Calculated properties

When Si3C in C2/m, no. 12 (biaxially strained by -0.75% in the (001) plane) is calculated with DFT (PBEsol), the calculated E_gap is 0.00 eV.
When InGaOSe2 in Cc is calculated with optB88-vdW, the calculated E_gap is 1.33 eV.
When Zr2Ti2CoIrSi4 in C222, no. 21 is calculated with BLYP, the calculated E_gap is 0.00 eV.
We ran r2SCAN meta-GGA on AuCu2Sn in I-4m2 and found that its calculated E_gap is 0.00 eV.
We ran TASK on ScBrI2 in C2/m (at 6 GPa) and found that its calculated E_gap is 1.75 eV.
When the Sr-Pt-Zn compound SrPtZn in P4/nmm, no. 129 is calculated with optB88-vdW, the calculated E_gap is 0.00 eV.
We ran HISS+SOC on Cd4BeTe5 in R3m (+1% uniaxial strain along [0001]) and found that its calculated E_gap is 1.68 eV.
When ZrAuIn in F-43m is calculated with HSE06 hybrid DFT, the calculated E_gap is 0.68 eV.
We ran SCAN0 on BeZn3Se4 in I-42m and found that its calculated E_gap is 3.99 eV.
We ran LDA (VWN) on the lutetium potassium oxide LuKO2 in R-3m, no. 166 and found that its calculated E_gap is 0.65 eV.
When Si4Ge3C in Cm is calculated with vdW-DF3-opt2, the calculated E_gap is 0.00 eV.
We ran HSE06 hybrid DFT on the iridium nickel indium carbide IrNi2InC in P4/mmm, no. 123 and found that its calculated E_gap is 0.00 eV.
We ran HSE06 hybrid DFT on HfV2AlIn3 in Fmm2 and found that its calculated E_gap is 0.00 eV.
We ran HSE06 hybrid DFT on the strontium zinc sulfide SrZn3S4 in P4/mmm, no. 123 and found that its calculated E_gap is 0.68 eV.
We ran DFT (PBEsol) on Cd2Hg4Te3SSe2 in P1 and found that its calculated E_gap is 0.00 eV.
We ran r2SCAN meta-GGA on the Ni-Cu-Sn compound Ni2CuSn in I4/mmm, no. 139 (biaxially strained by -2% in the (001) plane) and found that its calculated E_gap is 0.00 eV.